InGaZnO4 in the amorphous state, O atom (bonded to 1 In and 2 Ga at 1.83 to 2.10 Å), melt-quench model no. 4, without defects by r2SCAN (remark: such values missed their lab check; a learned potential made the glass) → ¹⁷O quadrupole coupling C_Q (eQV_zz/h) 4.78 MHz, EFG asymmetry parameter η 0.01